* Cr1 I1 Se1 (#59): r2SCAN+rVV10 energy of antiparallel relative to parallel spins with identical cell and atomic positions 0.4 meV per magnetic atom, shift in FM stabilisation energy relative to antiparallel order for each 1% of volume expansion -0.03 meV per magnetic atom, FM/AFM ratio of local magnetic moment magnitudes 1.00, relative volume difference between parallel and antiparallel spin alignments (parallel minus antiparallel) -0.03 %, absolute change in the FM–AFM energy difference for a 1% volume increase 0.03 meV per magnetic atom, absolute volumetric strain at which the two magnetic states would have equal energy 13.8 %
* C2 Ca1 N2 Pt1 (#63): GGA-PBEsol volume per atom 17 Å³ per atom